Calculated properties

At the BEEF-vdW on rev-vdW-DF2 geometries level, an ordered monolayer of the carboxylic acid C11H5F17O2 (R-COOH → RCOO* + ½ H2, R = 1H,1H,2H,2H-perfluorodecyl) on pristine (111) facet of Al (remark: not checked against measurements; a thicker slab binds a little more weakly; a small difference, which magnifies errors) shows a reaction energy ΔEr per molecule inserted into the monolayer (from 2.42 to 2.90 molecules/nm², negative if downhill) of -2.7 eV and a reaction energy ΔEr per molecule inserted into the monolayer (from 2.90 to 3.63 molecules/nm², negative if downhill) of -2.3 eV.

At the transition-state theory with Eckart tunneling on ωB97M-V//ωB97X-D3(BJ) level, the gas-phase reaction Ti(OH)I3 + H2O → Ti(OH)2I2 + HI (remark: this method missed its lab check on rates; a structure keeps a stray imaginary mode) shows a log10 of the per-collision reaction probability at 100 °C in the high-pressure limit of -8.5, a log10 of the per-collision reaction probability at 200 °C in the high-pressure limit of -7.7, a log10 of the per-collision reaction probability at 300 °C in the high-pressure limit of -7.0 and a log10 of the per-collision reaction probability at 400 °C in the high-pressure limit of -6.6.

According to HSE06-D3(BJ)//r2SCAN+rVV10, the ligand transfer Cl* + Hhfac → hfac* + HCl, which hands hfac to the added Co atom (originally bonded to 4 Cl) on CoCl2(10-14) plus one CoCl2 unit (lateral cell area of 1.49 nm²) (remark: r2SCAN+rVV10 missed its lab check on barriers; a higher saddle may lie on the way) has an intrinsic barrier from the adsorbed state of 0.61 eV, a saddle-point energy relative to the separated reactants of -0.34 eV, a barrier for the reverse step, starting from the adsorbed products of 0.41 eV and an overall activation barrier including product desorption (maximum energy increase from any state to a subsequent one) of 0.61 eV.

According to PBEsol ΔSCF on r2SCAN+rVV10 geometries, an O atom (in C9H21O3Ti; bonded to C and Ti; one of 3 alike) of the adsorbed product of the step Si-H* + Ti(OiPr)4 → Si-Ti(OiPr)3* + iPrOH on Si0.5Ge0.5(100)-(2×1) slab whose dimer atoms each carry one H (surface coverage 0.82 nm⁻²) (remark: not checked against measurements; one random arrangement of the alloy; the product may have lower forms) has an oxygen 1s core-level binding-energy shift relative to O bonded to C and Ti in gaseous Ti(OiPr)4 of -0.24 eV.

According to r²SCAN, Al,Sc-codoped m-HfO2 (P21/c), 3.12% Al and 3.12% Sc per cation site, compensating V_O on 1.56% of O sites (unstressed, disorder represented by a single Hf30AlScO63 quasirandom cell) has a tr(ε^S)/3 (static, relative) of 17.6, an ε_min^S (static, smallest principal value) of 15.1, a median principal value of the static relative permittivity tensor, constant strain of 18.5 and a largest eigenvalue of the static dielectric tensor at fixed strain of 19.3.

According to rev-vdW-DF2, the band of the symmetric Si-C stretch of CH3 bonded to Si (one mode per cell) at the reacting site after the step O-H* + SiMe3(NMe2) → O-SiMe3* + HNMe2 on hydroxyl-covered α-Al2O3(1-102) with terminal OH at 4.1/nm² and bridge-bonded OH at 4.1/nm² (lateral cell size 1.2 nm²) (remark: the product may have lower forms) has an average bond length for the stretching mode of 1.878 angstrom.

At the r²SCAN level, a Zn atom (bonded to 5 O; to 4 O without the defect; 3.70 Å from the defect) at an O vacancy with one H 2.6 Å away (charge +1; as H on metal; the missing O was bonded to 1 In and 3 Zn; the metals nearest to the vacant site are Zn at 2.4 Å, Zn at 2.6 Å, Zn at 2.7 Å, In at 2.9 Å and Zn at 3.1 Å) in amorphous In-Zn-O with In:Zn = 1:5 (remark: not checked against measurements; a learned potential made the glass; includes a lasting rearrangement of the glass; without the cell's charged background, about 0.2 eV higher per unit of positive charge; with the core hole its sign may differ) shows a Zn 1s BE shift (initial state only) vs. mean Zn BE of the defect-free film of -0.14 eV and an initial-state chemical shift of the Zn 1s XPS binding energy from the same atom's defect-free value of -0.02 eV.

At the RPBE//r2SCAN+rVV10 level, the reaction O-MoF5* + H2O → O-MoF4(OH)* + HF (co-reactant's ligand exchange; following O-H* + MoF6 → O-MoF5* + HF; the grafted Mo is bonded to one O and one OH of the surface) on a-InGaZnO4 with 6.9 OH/nm² (1.16 nm² slab cell) (remark: r2SCAN+rVV10 missed its lab check on barriers; a higher saddle may lie on the way; one patch of a glass that a learned potential made; the saddle may be that of another motion) shows a reaction barrier, largest energy increase from a minimum to a saddle of -0.12 eV, a ΔETS with reactants at infinite separation as reference of -0.28 eV, a backward barrier, largest climb from a minimum to a saddle of 0.42 eV and an effective energy barrier including the desorption step (largest climb from any state to any later state) of 0.68 eV.

According to PBEsol on HSE06 geometries, a tellurium–vacancy defect pair (TeAs–VGa) in zinc-blende GaAs in No. 216 (charge 0, spin 1, about C3v symmetry, nucleus: Ga with 4 As at 2.45 to 2.46 Å, 4.82 Å from the atom with the most spin, mean of 6 alike) (remark: the ground state is unsure; probably depends on the cell's size) has a net spin within the atom's Voronoi cell of 0.001 electrons.

According to r2SCAN+rVV10, a carbon interstitial defect (C_{i}) in Bi3SbTe6 in No. 166 (chemically ordered alloy) (remark: this charge state isn't settled) has a Bader charge on C for defect charge state q = 0 of -1.17 e.

According to HSE06 on r2SCAN geometries, an In atom (bonded to 5 O; 2.95 Å from the defect) at interstitial H (charge +1; as a hydroxyl; nearest metals Zn at 2.4 Å, Ga at 2.5 Å, In at 2.7 Å, In at 2.7 Å and In at 3.0 Å) in a-In–Ga–Zn–O with cation ratio In:Ga:Zn = 5:1:6 (remark: such values missed their lab check, which had only other elements; a learned potential made the glass; includes a lasting rearrangement of the glass) has a ¹¹⁵In C_Q of 279 MHz.

According to r2SCAN+rVV10, wurtzite AlN with Zn on 25% of the cation sites and Sn on 25% of the cation sites (stress-free, one quasi-random Al24Zn12Sn12N48 cell, uniform polarization reversal through the layered hexagonal structure) (remark: this method missed its lab check; real films switch at far lower fields) has an ideal coercive field from the steepest point of the switching energy profile, forward of 29.2 MV/cm and a theoretical intrinsic coercivity from the steepest slope of the polarization-reversal path, backward of 29.7 MV/cm.

According to r2SCAN ΔSCF on r2SCAN+rVV10 geometries, an S atom (in F2S; bonded to 2 F, and to 3 Co of the surface) of reacted SF4 (split into F2S (on Co) and 2 × F (on Co)) on bare Co(0001) (coverage 1.19 per nm²) (remark: not checked against measurements; other products may be lower) has a XPS chemical shift of S 2p3/2 vs. S bonded to 4 F in SF4(g) (adsorbate-free surface work function added) of -7.83 eV, a S 2p3/2 binding-energy shift excluding final-state relaxation, with the pre-adsorption surface work function added (reference: S bonded to 4 F in gas-phase SF4) of -2.98 eV and a final-state (FS) term of the S 2p3/2 CLS (ref. S bound to 4 F in SF4 gas, adsorbate-free surface WF added) of -4.85 eV.

At the r2SCAN with half a core hole level, an O atom (neighbours In at 2.00 Å (which has 6 O), In at 2.10 Å (6 O), In at 2.10 Å (5 O); 3.4 Å from the defect) at an O vacancy (charge 0; the missing O was bonded to 2 In and 2 Zn; nearest metals Zn at 1.6 Å, In at 1.7 Å, In at 2.4 Å, Zn at 2.4 Å and Zn at 3.7 Å) in amorphous In-Ga-Zn oxide (In:Ga:Zn = 2:1:3) (1 eV broadening, energy scale calibrated to ZnO's measured peak) (remark: such values missed their lab check; a learned potential made the glass) shows an O K-edge absorption onset at a cross section of 0.25 Mb of 531.13 eV, an E_centroid (O K-edge XAS, 528–548 eV) of 538.45 eV, an energy of the 1st of 3 peaks in the oxygen K-edge X-ray absorption spectrum of 533.2 eV, a hν at the 2nd of 3 O K-edge absorption maxima of 539.3 eV and a hν at O K-edge XAS peak 3 of 3 of 543.8 eV.

At the r²SCAN level, gold diffusion via vacancies in Ru-Al compound Ru2Al3 in No. 139 (substitutional on the Ru site, paired with V_Ru) (remark: not checked against measurements; an upper bound; activation energies built on it missed their lab check) shows a barrier to migration parallel to the (001) plane of 3.48 eV, an upper bound on the barrier to 3D long-range migration, Em of 6.89 eV and an energy of the highest solute–vacancy exchange transition state above the lowest-energy solute–vacancy pair of 2.52 eV.

According to r2SCAN+rVV10//rev-vdW-DF2, SiHCl3* → SiCl3* + H* on the Si-terminated NbSi2(10-12) surface with 3.9 N(CH3)2/nm² preadsorbed (simulation cell of 1.53 nm² in the surface plane) (remark: the same calculation in rev-vdW-DF2 missed its lab check on clean surfaces' barriers; the surface itself rearranges; the barrier may be too low, as DFT didn't follow the whole path) has an activation energy from the adsorbed reactant of 1.05 eV and a transition-state level on the energy profile, with the gas-phase reactant as zero of 0.62 eV.

According to HSE06 on r2SCAN geometries, an O atom (bonded to 1 Ga and 3 Zn; 3.92 Å from the defect) at an O vacancy (charge 0; the missing O was bonded to 1 Ga and 2 Zn; nearest metals Ga at 1.5 Å, Zn at 1.6 Å, Zn at 1.7 Å, Zn at 3.5 Å and Zn at 3.6 Å) in amorphous Ga-Zn-O with Ga:Zn = 1:1 (remark: such values missed their lab check; a learned potential made the glass) has a ¹⁷O quadrupole coupling constant (C_Q) of -2.64 MHz.

According to transition-state theory with Eckart tunneling on CCSD(T)//ωB97X-D3(BJ), the gas-phase ligand exchange Pt(CH2CHCH2)2 + BH3 → PtH(CH2CHCH2) + BH2CH2CHCH2 (remark: not checked against measurements; its basis overbinds saddles with such heavy atoms, so the barrier is probably too low) has a log10 k at 100 °C (high-pressure limit, k in cm³ molecule⁻¹ s⁻¹) of -20.2, a log10 k at 200 °C (high-pressure limit, k in cm³ molecule⁻¹ s⁻¹) of -17.3, a log10 k at 300 °C (high-pressure limit, k in cm³ molecule⁻¹ s⁻¹) of -15.4 and a log10 k at 400 °C (high-pressure limit, k in cm³ molecule⁻¹ s⁻¹) of -14.4.

According to DD-PBE0 on HSE06 geometries, F on C's site next to vanadium (V, which isn't a vacancy) on Si's site in 4H-SiC in P63mc (4H polytype, charge +2, spin 1, on the hexagonal site of C and the quasi-cubic site of Si, about C1 symmetry, nucleus: Si with 4 C at 1.86 to 1.89 Å, 3.09 Å from the atom with the most spin) (remark: the isotropic part lacks core polarization) has an isotropic part of the ²⁹Si hyperfine tensor of -14.8 MHz and an anisotropic ²⁹Si hyperfine constant b (A∥ = a + 2b) of -1.07 MHz.

According to r²SCAN, an O atom (bonded to 2 In and 2 Ga; 3.59 Å from the defect) at an O vacancy (charge 0; the missing O was bonded to 1 In and 2 Ga; nearest metals In at 1.7 Å, Ga at 1.8 Å, Ga at 2.6 Å, Ga at 3.1 Å and In at 3.8 Å) in a-In–Ga–Zn–O with cation ratio In:Ga:Zn = 3:2:1 (remark: not checked against measurements; a learned potential made the glass; with the core hole its sign may differ) has an O 1s BE shift (initial state only) vs. mean O BE of the defect-free film of 0.45 eV and an initial-state chemical shift of the O 1s XPS binding energy from the same atom's defect-free value of -0.02 eV.

At the r2SCAN+rVV10 level, the etch step *InF2 + *O + HF(g) + H2O(g) → *InF2-F + *O-H + H2O(g) (HF splitting its H-F bond over InF2 and O, with H2O as the proton's relay) on fluorinated bixbyite In2O3(111) at a bridging F coverage of 3.4 nm⁻² (periodic slab with a lateral area of 1.78 nm²) shows a length of the new indium–fluorine bond in the reaction product of 2.02 angstrom and a length of the new oxygen–hydrogen bond in the reaction product of 1.00 angstrom.

At the r2SCAN+rVV10 level, a surface Si atom (bonded to 3 Co and Si, and to Cl and Mo of the adsorbate; 0.1 Å above the adsorbate-free surface's top heavy atom) beside reacted MoOCl4 (split into Cl2MoO (on Co and Si), Cl (on Si) and Cl (on Co and Si)) on bare CoSi2(111), ending in a Si-Co-Si trilayer (coverage 0.91 per nm²) (remark: other products may be lower) shows a length of the shortest silicon–cobalt bond of 2.21 angstrom, a maximum Si–Co bond length of 2.35 angstrom, a bond length d(Si-Si) of 2.52 angstrom, a bond length between surface Si and adsorbate Cl of 2.17 angstrom and a bond length between surface Si and adsorbate Mo of 2.55 angstrom.

At the HISS level, a Ge dangling bond back-bonded to three Si atoms near the SiO2/relaxed Si0.75Ge0.25(001) interface (0.5 Å into the Si0.75Ge0.25 from interface 2, total charge 0, reaction: Ge-H → bare Ge + H in a nearby bond) (remark: one path at one site in one model; more than one step, with one saddle converged; the products have a lower arrangement; the same calculation in HSE06 missed its lab check) shows a backward barrier of 0.40 eV.

According to HSE06, a vacancy–hydrogen defect pair (V_{Hf}–H_{i}) in m-HfO2 (total spin moment of 1 μB in the 0 charge state and 0 μB in the -1 charge state) (remark: such barriers missed their lab check, and real ones can be far lower) has an Eb,n (classical, CC diagram, q = 0 before capture) of 1.04 eV and a Marcus barrier height for electron trapping at the defect with charge 0 of 0.99 eV.

According to r²SCAN, a Zn atom (bonded to 4 O at 1.91 to 2.10 Å) in a-In–Ga–Zn–O with cation ratio In:Ga:Zn = 4:1:1 (defect-free quenched configuration #6) (remark: such values missed their lab check; a learned potential made the glass; the sign means little, as η is near 1) has a C_Q (e²qQ/h) of ⁶⁷Zn of 23.8 MHz and an electric-field-gradient (EFG) asymmetry η of 0.95.

According to HSE06, a lanthanum–hydrogen defect pair (La_{Hf}–H_{i}) in HfSiO4 in No. 141 (charge +1, spin 1/2, about C1 symmetry, nucleus: O with 1 Si at 1.65 Å and 1 Hf at 2.08 Å, with the most spin) (remark: the defect's images may have set the spin's place) has a ¹⁷O isotropic hyperfine coupling constant of -59.6 MHz, an A_dip(¹⁷O) (A∥ = A_iso + 2A_dip) of -89.7 MHz, a ¹⁷O NQCC of -8.93 MHz, an EFG asymmetry (Vxx − Vyy)/Vzz of 0.81, a net spin within the atom's Voronoi cell of 0.545 electrons and a s-projected spin magnetization within the atom's PAW sphere of 0.011 electrons.

According to ωB97M-V/SMD//B3LYP-D4, the two-HF pathway for Si–O cleavage in the Si(OH)F2-OSi(OH)3 model of SiO2 in aqueous solution (reactants plus 3 explicit H2O, preformed etchant complex conc. 1 M, associative mechanism) (remark: this method missed its lab check) has an electronic energy change on forming the reactant complex from the isolated reactants of -55.1 kJ mol⁻¹, a ΔE_elec of TS1 (Si-F formation) vs. separated reactants of -39.3 kJ mol⁻¹, an electronic energy of the first intermediate (adduct) relative to the separated reactants of -65.1 kJ mol⁻¹, an electronic energy change from the isolated reactants to transition state 2 (3 transfers of hydrogen) of -54.1 kJ mol⁻¹, an Eel(INT2, adduct) − Eel(separated reactants) of -66.1 kJ mol⁻¹ and a ΔE_elec of TS3 relative to the reactant asymptote, Si-F bond formation and single H transfer of -55.7 kJ mol⁻¹.

At the rev-vdW-DF2 level, Ni(CH2CHCH2)2* dissociation into Ni(CH2CHCH2)(CH2CHCH)* and H* on Si-terminated NiSi2(111) with 15.6 preadsorbed Ni atoms per nm² (simulation cell of 1.15 nm² in the surface plane) (remark: the barrier may be too low, as DFT didn't follow the whole path) shows a stretched C-H bond length in the TS geometry (bond breaking) of 1.64 angstrom, a magnitude of the TS imaginary frequency with the slab atoms held fixed of 868 1/cm, a net atomic Bader charges summed over the adsorbate in the transition state of -0.26 e and a ZPE difference between transition state and initial state of -0.13 eV.

At the TASK on r2SCAN+rVV10 geometries level, N_S-doped HfS2 (P-3m1) at 1.04% site fraction, 3.1×10²⁰ N/cm³ (bulk layered structure, periodically repeated neutral impurities, r2SCAN+rVV10 lattice of the pure host, spin-orbit coupling not included) (remark: not checked against measurements) shows an energy of the lowest split conduction-band-edge level in the doped crystal relative to the undoped edge of -0.042 eV, a spectral weight of the lowest sublevel of the split CBM of 77 %, a conduction band edge shift ΔEc on doping (second-lowest split level) of 0.350 eV and an unfolded spectral weight of the second-lowest component of the split conduction band minimum of 13 %.

At the r2SCAN+rVV10 level, the tungsten sulfide WS2 in No. 194 (2H, relaxed (pure) shear in the (0001)[1-100] system) shows an ε⊥ (normal to the slip plane) at shear strain γ = 5.7% of 0.7 %, an ε⊥ (normal to the slip plane) at shear strain γ = 6.1% of 0.7 % and an ε⊥ (normal to the slip plane) at shear strain γ = 7% of 0.9 %.

At the HSE06 level, an O vacancy with added Cl near the interface of nitrided SiO2 on the polar faces of 4H-SiC (0.9 Å into the amorphous SiO2 from interface 1, the Si face, (0001), of 4H-SiC against nitrided SiO2) (remark: one site in one model) shows a total spin moment in charge state +1 of 0.00 μB, a minimum bond length at the Cl atom (Cl–Si bond), charge state +1 of 2.183 angstrom and an IAO charge on the chlorine atom (q = +1) of -0.11 e.

At the rev-vdW-DF2 level, the reaction Al(acac)(CH3)* → Al(acac)* + CH3* on Ru(10-11) (acac: acetylacetonate) shows a stretched Al-C bond length in the TS geometry (bond breaking) of 2.66 angstrom, a magnitude of the TS imaginary frequency with the slab atoms held fixed of 133 1/cm, a net atomic Bader charges summed over the adsorbate in the transition state of 0.24 e and a ZPE difference between transition state and initial state of -0.03 eV.